Relaxed structures from a DFT study of these cases:
- a 2-atom Cu cluster on Si(100)-(2×1), with one H on each dimer atom
- a single Cu adatom on Si(100)-(2×1), with one H on each dimer atom
- a 3-atom Cu cluster on Si(100)-(2×1), with one H on each dimer atom
- a 4-atom Cu cluster on Si(100)-(2×1), with one H on each dimer atom
- a 5-atom Cu cluster on Si(100)-(2×1), with one H on each dimer atom
- a 6-atom Cu cluster on Si(100)-(2×1), with one H on each dimer atom

They can include metastable forms and reference structures, such as a clean host or a free molecule. Learned potentials proposed many of the starting structures, and made any amorphous part.

A slab (Cu4H24Si56), relaxed in r2SCAN+rVV10 with the first 32 atoms held:
84
Lattice="10.8715 0 0 0 10.8715 0 0 0 28.8" pbc="T T F"
H 0.804 0.807 2.006
H 6.238 0.805 2
H 1.911 1.913 2.006
H 7.349 1.916 2
H 3.522 3.525 2.006
H 8.956 3.523 2
H 4.629 4.631 2.006
H 10.066 4.633 2
H 0.802 6.241 2
H 6.24 6.243 2.006
H 7.347 7.349 2.006
H 1.913 7.351 2
H 3.52 8.959 2
H 8.958 8.961 2.006
H 4.631 10.069 2
H 10.064 10.067 2.006
Si -0.001 0.001 2.928
Si 5.434 0.001 2.928
Si 2.716 2.719 2.928
Si 8.152 2.719 2.928
Si -0.001 5.437 2.928
Si 5.434 5.437 2.928
Si 2.716 8.155 2.928
Si 8.152 8.155 2.928
Si 4.076 1.36 4.287
Si 9.511 1.36 4.287
Si 1.358 4.078 4.287
Si 6.793 4.078 4.287
Si 4.076 6.796 4.287
Si 9.511 6.796 4.287
Si 1.358 9.514 4.287
Si 6.793 9.514 4.287
Si 8.136 0.019 5.641
Si 5.454 2.704 5.64
Si 10.86 2.739 5.628
Si 8.171 5.424 5.642
Si 2.694 5.458 5.647
Si 0.011 8.142 5.643
Si 5.413 8.166 5.648
Si 2.739 10.837 5.652
Si 1.366 1.368 6.919
Si 4.081 4.084 6.933
Si 6.801 6.806 6.942
Si 9.507 9.518 6.938
Si 9.541 4.095 7.043
Si 6.779 1.344 7.063
Si 1.323 6.773 7.073
Si 4.056 9.47 7.096
Si 0.002 0.025 8.237
Si 2.752 2.692 8.243
Si 5.439 5.442 8.258
Si 8.154 8.164 8.273
Si 8.176 2.737 8.393
Si 10.855 5.431 8.53
Si 2.654 8.102 8.513
Si 5.427 10.849 8.451
Si 9.618 1.332 9.741
Si 4.034 1.384 9.71
Si 6.775 4.187 9.734
Si 6.838 9.462 9.718
Si 1.277 9.611 9.729
Si 1.546 3.926 9.827
Si 4.175 6.69 9.802
Si 9.429 6.911 9.847
Cu 1.83 6.371 10.248
Cu 9.017 3.585 10.426
Si 5.098 3.093 10.923
Cu 10.699 5.111 10.915
Si 10.253 8.863 10.918
Si 2.286 0.443 10.976
Si 0.559 2.166 11.031
Si 7.602 6.012 11.023
Si 5.885 7.737 11.003
Si 8.544 10.517 10.95
Si 3.409 4.761 11.076
Cu 0.352 7.093 11.983
H 8.154 0.053 12.332
H 5.519 2.677 12.295
H 2.739 10.826 12.316
H 5.433 8.186 12.355
H 0.249 2.424 12.464
H 3.109 5.018 12.513
H 7.859 5.67 12.45
H 10.605 8.566 12.458

A slab (Cu4H24Si56), relaxed in PBEsol with the first 32 atoms held:
84
Lattice="10.8715 0 0 0 10.8715 0 0 0 28.8" pbc="T T F"
H 0.804 0.807 2.006
H 6.238 0.805 2
H 1.911 1.913 2.006
H 7.349 1.916 2
H 3.522 3.525 2.006
H 8.956 3.523 2
H 4.629 4.631 2.006
H 10.066 4.633 2
H 0.802 6.241 2
H 6.24 6.243 2.006
H 7.347 7.349 2.006
H 1.913 7.351 2
H 3.52 8.959 2
H 8.958 8.961 2.006
H 4.631 10.069 2
H 10.064 10.067 2.006
Si -0.001 0.001 2.928
Si 5.434 0.001 2.928
Si 2.716 2.719 2.928
Si 8.152 2.719 2.928
Si -0.001 5.437 2.928
Si 5.434 5.437 2.928
Si 2.716 8.155 2.928
Si 8.152 8.155 2.928
Si 4.076 1.36 4.287
Si 9.511 1.36 4.287
Si 1.358 4.078 4.287
Si 6.793 4.078 4.287
Si 4.076 6.796 4.287
Si 9.511 6.796 4.287
Si 1.358 9.514 4.287
Si 6.793 9.514 4.287
Si 8.135 0.018 5.638
Si 5.454 2.703 5.635
Si 10.858 2.74 5.624
Si 8.171 5.424 5.638
Si 2.693 5.462 5.644
Si 0.013 8.143 5.64
Si 5.413 8.167 5.647
Si 2.74 10.835 5.649
Si 1.365 1.368 6.909
Si 4.086 4.089 6.923
Si 6.806 6.808 6.939
Si 9.509 9.519 6.935
Si 9.537 4.093 7.036
Si 6.765 1.332 7.053
Si 1.321 6.775 7.068
Si 4.054 9.468 7.095
Si 0 0.03 8.232
Si 2.758 2.691 8.226
Si 5.444 5.443 8.252
Si 8.167 8.157 8.273
Si 8.16 2.727 8.367
Si 10.856 5.427 8.52
Si 2.654 8.105 8.513
Si 5.419 10.843 8.455
Si 9.6 1.34 9.72
Si 4.027 1.392 9.707
Si 6.777 4.177 9.717
Si 6.842 9.452 9.711
Si 1.284 9.626 9.726
Si 1.544 3.943 9.786
Si 4.183 6.692 9.796
Si 9.46 6.906 9.843
Cu 1.825 6.389 10.19
Cu 9.042 3.621 10.355
Si 5.088 3.106 10.91
Cu 10.721 5.101 10.941
Si 10.25 8.886 10.893
Si 8.539 10.524 10.936
Si 2.258 0.484 10.966
Si 0.532 2.203 11.001
Si 3.4 4.773 11.05
Si 7.63 5.993 11.002
Si 5.914 7.713 10.994
Cu 0.36 7.122 11.934
H 2.695 0.018 12.332
H 8.153 0.053 12.333
H 5.496 2.697 12.3
H 0.224 2.465 12.448
H 7.883 5.645 12.442
H 5.476 8.15 12.367
H 3.085 5.032 12.496
H 10.619 8.573 12.45

A slab (Cu4H24Si56), relaxed in rev-vdW-DF2 with the first 32 atoms held:
84
Lattice="10.8715 0 0 0 10.8715 0 0 0 28.8" pbc="T T F"
H 0.804 0.807 2.006
H 6.238 0.805 2
H 1.911 1.913 2.006
H 7.349 1.916 2
H 3.522 3.525 2.006
H 8.956 3.523 2
H 4.629 4.631 2.006
H 10.066 4.633 2
H 0.802 6.241 2
H 6.24 6.243 2.006
H 7.347 7.349 2.006
H 1.913 7.351 2
H 3.52 8.959 2
H 8.958 8.961 2.006
H 4.631 10.069 2
H 10.064 10.067 2.006
Si -0.001 0.001 2.928
Si 5.434 0.001 2.928
Si 2.716 2.719 2.928
Si 8.152 2.719 2.928
Si -0.001 5.437 2.928
Si 5.434 5.437 2.928
Si 2.716 8.155 2.928
Si 8.152 8.155 2.928
Si 4.076 1.36 4.287
Si 9.511 1.36 4.287
Si 1.358 4.078 4.287
Si 6.793 4.078 4.287
Si 4.076 6.796 4.287
Si 9.511 6.796 4.287
Si 1.358 9.514 4.287
Si 6.793 9.514 4.287
Si 8.138 0.019 5.648
Si 5.453 2.705 5.65
Si 10.858 2.741 5.644
Si 8.173 5.423 5.655
Si 2.693 5.458 5.654
Si 0.013 8.139 5.652
Si 5.412 8.166 5.655
Si 2.736 10.841 5.661
Si 1.365 1.369 6.942
Si 4.077 4.083 6.951
Si 6.797 6.804 6.959
Si 9.508 9.517 6.953
Si 6.785 1.349 7.075
Si 9.544 4.099 7.075
Si 1.32 6.767 7.088
Si 4.056 9.473 7.107
Si 0.004 0.017 8.267
Si 2.742 2.703 8.278
Si 5.436 5.439 8.285
Si 8.151 8.164 8.292
Si 8.181 2.737 8.428
Si 2.658 8.095 8.525
Si 5.428 10.853 8.464
Si 10.864 5.431 8.579
Si 4.037 1.383 9.735
Si 6.834 9.468 9.743
Si 9.621 1.329 9.779
Si 6.777 4.184 9.77
Si 4.166 6.689 9.835
Si 1.279 9.589 9.764
Si 1.52 3.937 9.877
Si 9.418 6.907 9.869
Cu 1.808 6.449 10.372
Cu 9.018 3.58 10.528
Si 2.309 0.414 11.014
Si 5.102 3.083 10.967
Si 5.871 7.753 11.04
Si 10.25 8.84 10.97
Si 8.54 10.514 10.988
Si 0.586 2.129 11.076
Si 3.402 4.754 11.115
Cu 10.692 5.131 11.079
Si 7.584 6.025 11.066
Cu 0.389 7.116 12.185
H 5.528 2.659 12.345
H 8.143 0.051 12.379
H 5.413 8.207 12.399
H 2.775 10.797 12.359
H 0.259 2.397 12.515
H 7.849 5.678 12.501
H 10.579 8.618 12.534
H 3.112 5.02 12.563

A slab (Cu5H24Si56, net moment 1 μB), relaxed in r2SCAN+rVV10 with the first 32 atoms held:
85
Lattice="10.8715 0 0 0 10.8715 0 0 0 28.8" pbc="T T F"
H 0.804 0.807 2.006
H 6.238 0.805 2
H 1.911 1.913 2.006
H 7.349 1.916 2
H 3.522 3.525 2.006
H 8.956 3.523 2
H 4.629 4.631 2.006
H 10.066 4.633 2
H 0.802 6.241 2
H 6.24 6.243 2.006
H 7.347 7.349 2.006
H 1.913 7.351 2
H 3.52 8.959 2
H 8.958 8.961 2.006
H 4.631 10.069 2
H 10.064 10.067 2.006
Si -0.001 0.001 2.928
Si 5.434 0.001 2.928
Si 2.716 2.719 2.928
Si 8.152 2.719 2.928
Si -0.001 5.437 2.928
Si 5.434 5.437 2.928
Si 2.716 8.155 2.928
Si 8.152 8.155 2.928
Si 4.076 1.36 4.287
Si 9.511 1.36 4.287
Si 1.358 4.078 4.287
Si 6.793 4.078 4.287
Si 4.076 6.796 4.287
Si 9.511 6.796 4.287
Si 1.358 9.514 4.287
Si 6.793 9.514 4.287
Si 8.141 0.018 5.633
Si 10.854 2.73 5.633
Si 2.735 5.442 5.639
Si 0.006 8.146 5.642
Si 5.43 8.137 5.64
Si 2.726 10.865 5.642
Si 5.439 2.73 5.657
Si 8.141 5.432 5.657
Si 1.361 1.382 6.949
Si 9.489 9.51 6.95
Si 6.808 1.364 7.035
Si 9.508 4.064 7.035
Si 4.141 4.151 6.995
Si 6.72 6.73 6.995
Si 1.399 6.816 7.014
Si 4.056 9.472 7.015
Si 2.745 2.767 8.232
Si 8.104 8.126 8.232
Si 0.01 10.861 8.252
Si 5.351 0.015 8.378
Si 10.857 5.52 8.377
Si 8.008 2.863 8.546
Si 5.534 5.338 8.507
Si 2.705 8.166 8.452
Cu 7.136 0.939 9.666
Si 4.16 1.598 9.691
Cu 9.932 3.737 9.667
Si 1.456 4.067 9.71
Si 9.274 6.711 9.691
Si 4.102 6.769 9.727
Si 6.804 9.415 9.711
Si 1.293 9.578 9.735
Si 9.64 1.231 9.805
Cu 5.906 3.241 9.89
Cu 7.63 4.965 9.89
Si 2.366 0.533 10.886
Si 10.338 8.504 10.886
Si 0.606 2.204 10.992
Cu 8.089 2.783 10.979
Si 8.668 10.265 10.992
Si 2.947 5.253 11.09
Si 5.618 7.924 11.09
Si 4.569 3.653 11.72
Si 7.217 6.301 11.72
H 2.228 5.869 12.244
H 5.001 8.644 12.244
H 2.686 0.176 12.301
H 10.695 8.185 12.301
H 0.281 2.565 12.401
Si 6.792 4.079 12.351
H 8.307 10.59 12.401
H 3.939 2.614 12.588
H 8.257 6.931 12.588

A slab (Cu6H24Si56), relaxed in r2SCAN+rVV10 with the first 32 atoms held:
86
Lattice="10.8715 0 0 0 10.8715 0 0 0 28.8" pbc="T T F"
H 0.804 0.807 2.006
H 6.238 0.805 2
H 1.911 1.913 2.006
H 7.349 1.916 2
H 3.522 3.525 2.006
H 8.956 3.523 2
H 4.629 4.631 2.006
H 10.066 4.633 2
H 0.802 6.241 2
H 6.24 6.243 2.006
H 7.347 7.349 2.006
H 1.913 7.351 2
H 3.52 8.959 2
H 8.958 8.961 2.006
H 4.631 10.069 2
H 10.064 10.067 2.006
Si -0.001 0.001 2.928
Si 5.434 0.001 2.928
Si 2.716 2.719 2.928
Si 8.152 2.719 2.928
Si -0.001 5.437 2.928
Si 5.434 5.437 2.928
Si 2.716 8.155 2.928
Si 8.152 8.155 2.928
Si 4.076 1.36 4.287
Si 9.511 1.36 4.287
Si 1.358 4.078 4.287
Si 6.793 4.078 4.287
Si 4.076 6.796 4.287
Si 9.511 6.796 4.287
Si 1.358 9.514 4.287
Si 6.793 9.514 4.287
Si 8.144 0.014 5.646
Si 5.436 2.714 5.627
Si 8.163 5.43 5.647
Si 5.424 8.153 5.644
Si 2.751 10.842 5.611
Si 10.859 2.741 5.664
Si 2.696 5.442 5.652
Si 0.021 8.144 5.65
Si 1.413 1.342 6.921
Si 6.761 1.359 7.012
Si 4.068 4.068 6.954
Si 6.815 6.808 6.974
Si 4.071 9.511 7.021
Si 9.543 9.532 6.96
Si 9.46 4.085 7.106
Si 1.342 6.781 7.072
Si 10.814 0.118 8.301
Si 2.8 2.65 8.341
Si 5.348 5.529 8.267
Si 8.239 8.121 8.284
Si 8.026 2.734 8.438
Si 2.676 8.222 8.426
Si 5.5 10.789 8.38
Si 0.092 5.341 8.521
Cu 0.311 2.756 8.595
Si 4.103 1.209 9.705
Cu 1.782 4.174 9.725
Si 6.952 9.479 9.69
Si 9.53 1.534 9.778
Si 6.641 4.166 9.767
Si 4.059 6.942 9.824
Si 1.243 9.694 9.768
Si 9.397 6.859 9.952
Cu 0.99 7.309 10.065
Cu 4.245 4.648 10.162
Si 5.925 7.79 10.95
Si 8.631 10.575 10.924
Si 7.501 5.981 11.028
Si 5.172 2.751 11.1
Si 0.222 5.272 11.103
Si 10.238 8.822 11.065
Si 2.619 0.113 11.16
Cu 10.817 2.896 11.162
Cu 2.495 5.897 11.27
Si 2.919 3.588 11.774
H 3.411 10.024 11.991
H 8.181 0.024 12.312
H 5.912 2.314 12.314
H 5.582 8.214 12.338
Si 1.509 1.797 12.422
H 7.82 5.603 12.434
H 10.587 8.54 12.487
H 2.856 4.803 12.761
H 1.91 1.498 13.837

A slab (Cu6H24Si56), relaxed in r2SCAN+rVV10 with the first 32 atoms held:
86
Lattice="10.8715 0 0 0 10.8715 0 0 0 28.8" pbc="T T F"
H 0.804 0.807 2.006
H 6.238 0.805 2
H 1.911 1.913 2.006
H 7.349 1.916 2
H 3.522 3.525 2.006
H 8.956 3.523 2
H 4.629 4.631 2.006
H 10.066 4.633 2
H 0.802 6.241 2
H 6.24 6.243 2.006
H 7.347 7.349 2.006
H 1.913 7.351 2
H 3.52 8.959 2
H 8.958 8.961 2.006
H 4.631 10.069 2
H 10.064 10.067 2.006
Si -0.001 0.001 2.928
Si 5.434 0.001 2.928
Si 2.716 2.719 2.928
Si 8.152 2.719 2.928
Si -0.001 5.437 2.928
Si 5.434 5.437 2.928
Si 2.716 8.155 2.928
Si 8.152 8.155 2.928
Si 4.076 1.36 4.287
Si 9.511 1.36 4.287
Si 1.358 4.078 4.287
Si 6.793 4.078 4.287
Si 4.076 6.796 4.287
Si 9.511 6.796 4.287
Si 1.358 9.514 4.287
Si 6.793 9.514 4.287
Si 5.435 2.723 5.638
Si 2.741 5.434 5.632
Si 0.019 8.124 5.649
Si 2.726 10.86 5.646
Si 8.146 10.852 5.619
Si 10.836 2.757 5.65
Si 8.164 5.438 5.665
Si 5.419 8.172 5.651
Si 1.349 1.386 6.927
Si 6.749 1.299 6.969
Si 4.118 4.112 6.998
Si 1.416 6.78 7.019
Si 6.816 6.833 6.979
Si 9.489 9.481 6.951
Si 9.514 4.108 7.11
Si 4.056 9.505 7.065
Si 10.857 10.864 8.21
Si 2.7 2.745 8.258
Si 5.523 5.464 8.347
Si 5.346 0.073 8.42
Si 8.032 2.657 8.353
Si 8.134 8.19 8.368
Si 0.069 5.554 8.498
Si 2.717 8.128 8.458
Cu 8.713 6.069 9.245
Cu 10.354 7.733 9.625
Si 9.517 1.255 9.667
Si 3.929 1.426 9.74
Si 1.152 9.461 9.676
Si 6.749 9.576 9.688
Cu 9.583 3.717 9.825
Si 1.457 4.036 9.79
Si 6.828 4.095 9.787
Si 4.16 6.753 9.771
Si 2.115 0.4 10.877
Si 0.464 2.192 10.938
Cu 10.589 5.654 10.89
Cu 8.095 7.946 10.879
Si 4.956 3.185 10.957
Si 3.285 4.934 11.008
Si 5.607 8.035 11.111
Si 8.444 10.554 11.056
Cu 8.179 5.1 11.37
Si 10.184 8.906 11.581
H 4.875 8.897 12.087
H 2.45 0.078 12.296
H 7.892 0.285 12.304
H 0.105 2.476 12.357
H 5.293 2.783 12.353
H 2.908 5.297 12.406
Si 6.967 6.599 12.521
Si 9.465 6.797 12.597
H 0.205 9.553 12.581
H 6.661 7.126 13.885
